DFT results

platinum (Fm-3m), +3% biaxial strain in the (001) plane, other dimensions held by DFT-PBEsol => average nearest-neighbor distance 2.812 Å, d_min(Pt–first shell) 2.812 Å, distance from Pt to its farthest first-shell neighbor 2.854 Å